{"formula": "rhombohedral PtBaS6", "sg": "R-3", "xc": "r²SCAN", "crystallographic density D_x [g/cm3]": 4.97, "energy relative to the most stable decomposition products [meV atom⁻¹]": 22, "atomisation energy per atom [eV atom⁻¹]": 3.97}
{"formula": "tetragonal Sn4PdLi", "sg": "I4/mcm", "xc": "r²SCAN", "crystallographic density D_x [g/cm3]": 7.40, "energy relative to the most stable decomposition products [meV atom⁻¹]": 55, "atomisation energy per atom [eV atom⁻¹]": 3.36, "DOS at the Fermi level [per eV per atom]": 0.35}
{"formula": "tetragonal SnIn4TeI4", "sg": "I4", "xc": "r2SCAN+rVV10", "crystallographic density D_x [g/cm3]": 5.16, "energy relative to the most stable decomposition products [meV atom⁻¹]": 92, "atomisation energy per atom [eV atom⁻¹]": 2.63}
{"formula": "orthorhombic HgCl2 (mercuric chloride)", "sg": "Pnma", "xc": "r²SCAN", "crystallographic density D_x [g/cm3]": 5.34, "energy relative to the most stable decomposition products [meV atom⁻¹]": -91, "atomisation energy per atom [eV atom⁻¹]": 1.81, "measured": "density 5.42 g/cm³ (specific gravity), cohesive energy 529 kJ/mol (enthalpy of atomisation at 298.15 K)"}
{"formula": "hexagonal Bi2OsHf6", "sg": "P-62m", "xc": "r²SCAN", "crystallographic density D_x [g/cm3]": 14.12, "energy relative to the most stable decomposition products [meV atom⁻¹]": 9, "atomisation energy per atom [eV atom⁻¹]": 5.95, "DOS at the Fermi level [per eV per atom]": 0.58}
{"formula": "rhombohedral ZrMgAc2O6", "sg": "R-3", "xc": "r²SCAN", "crystallographic density D_x [g/cm3]": 8.03, "atomisation energy per atom [eV atom⁻¹]": 6.74}
{"formula": "K5Sb4", "sg": "C2/m", "xc": "r2SCAN+rVV10", "crystallographic density D_x [g/cm3]": 3.25, "energy relative to the most stable decomposition products [meV atom⁻¹]": -6, "atomisation energy per atom [eV atom⁻¹]": 2.33, "DOS at the Fermi level [per eV per atom]": 0.20}
{"formula": "LiBCl4", "sg": "I-4", "xc": "GGA-PBEsol", "crystallographic density D_x [g/cm3]": 1.91}
{"formula": "lithium tungstate(II)", "xc": "r²SCAN", "crystallographic density D_x [g/cm3]": 5.83, "energy relative to the most stable decomposition products [meV atom⁻¹]": -29, "atomisation energy per atom [eV atom⁻¹]": 5.63}
{"formula": "rhombohedral MgLa2Si2Te2", "sg": "R-3m", "xc": "r²SCAN", "crystallographic density D_x [g/cm3]": 5.49, "energy relative to the most stable decomposition products [meV atom⁻¹]": 18, "atomisation energy per atom [eV atom⁻¹]": 4.50, "DOS at the Fermi level [per eV per atom]": 0.25}
{"formula": "tetragonal ZnCs2BrF3", "sg": "P4mm", "xc": "r2SCAN+rVV10", "crystallographic density D_x [g/cm3]": 4.83, "energy relative to the most stable decomposition products [meV atom⁻¹]": 79, "atomisation energy per atom [eV atom⁻¹]": 3.59}
{"formula": "cubic BeIrSi", "sg": "F-43m", "xc": "r²SCAN", "crystallographic density D_x [g/cm3]": 9.16, "DOS at the Fermi level [per eV per atom]": 0.37}
{"formula": "RbKTe2", "sg": "Pmc21", "xc": "r2SCAN+rVV10", "crystallographic density D_x [g/cm3]": 4.28, "energy relative to the most stable decomposition products [meV atom⁻¹]": 6, "atomisation energy per atom [eV atom⁻¹]": 2.71}
{"formula": "cubic MgSc2S4 (magnesium scandium sulfide)", "sg": "Fd-3m", "xc": "r²SCAN", "crystallographic density D_x [g/cm3]": 2.66, "energy relative to the most stable decomposition products [meV atom⁻¹]": -14, "atomisation energy per atom [eV atom⁻¹]": 5.15}
{"formula": "orthorhombic HfNaK3Te4", "sg": "Pnma", "xc": "r2SCAN+rVV10", "crystallographic density D_x [g/cm3]": 3.98, "energy relative to the most stable decomposition products [meV atom⁻¹]": 44, "atomisation energy per atom [eV atom⁻¹]": 3.43}
{"formula": "orthorhombic AlAg2", "sg": "Pnma", "xc": "r²SCAN", "crystallographic density D_x [g/cm3]": 8.14, "energy relative to the most stable decomposition products [meV atom⁻¹]": 7, "atomisation energy per atom [eV atom⁻¹]": 3.16, "DOS at the Fermi level [per eV per atom]": 0.27, "measured": "AlAg2 (Mg type (hP2), P63/mmc): density 8.12 g/cm³"}
{"formula": "hexagonal PtY2As2", "sg": "P6_3mc", "xc": "r²SCAN", "crystallographic density D_x [g/cm3]": 7.82, "energy relative to the most stable decomposition products [meV atom⁻¹]": 32, "atomisation energy per atom [eV atom⁻¹]": 5.45, "DOS at the Fermi level [per eV per atom]": 0.14}
{"formula": "monoclinic SnCl3", "sg": "C2", "xc": "r²SCAN", "crystallographic density D_x [g/cm3]": 2.99, "energy relative to the most stable decomposition products [meV atom⁻¹]": 14, "atomisation energy per atom [eV atom⁻¹]": 2.91}
{"formula": "trigonal Ag2WO4 (silver tungstate)", "sg": "P31m", "xc": "r²SCAN", "crystallographic density D_x [g/cm3]": 8.23, "energy relative to the most stable decomposition products [meV atom⁻¹]": 58, "atomisation energy per atom [eV atom⁻¹]": 4.93, "measured": "Ag2WO4 (high-temperature, Pnn2): density 7.88 g/cm³"}
{"formula": "NdPt2B2C", "sg": "I4/mmm", "xc": "r2SCAN+rVV10", "crystallographic density D_x [g/cm3]": 11.98, "energy relative to the most stable decomposition products [meV atom⁻¹]": 7, "DOS at the Fermi level [per eV per atom]": 0.35}
{"formula": "cubic Sn2Pd", "sg": "Fm-3m", "xc": "GGA-PBE", "crystallographic density D_x [g/cm3]": 8.12, "energy relative to the most stable decomposition products [meV atom⁻¹]": -18, "atomisation energy per atom [eV atom⁻¹]": 3.73, "DOS at the Fermi level [per eV per atom]": 0.40}
{"formula": "tetragonal Li2H2O", "sg": "P4/nmm", "xc": "rev-vdW-DF2", "crystallographic density D_x [g/cm3]": 0.99}
{"formula": "tetragonal CdAgTaHf2", "sg": "I4mm", "xc": "r²SCAN", "crystallographic density D_x [g/cm3]": 12.77, "energy relative to the most stable decomposition products [meV atom⁻¹]": 72, "atomisation energy per atom [eV atom⁻¹]": 4.95, "DOS at the Fermi level [per eV per atom]": 0.79}
{"formula": "trigonal PbSbTe", "sg": "P-3m1", "xc": "r²SCAN", "crystallographic density D_x [g/cm3]": 6.96, "atomisation energy per atom [eV atom⁻¹]": 2.77, "DOS at the Fermi level [per eV per atom]": 0.039}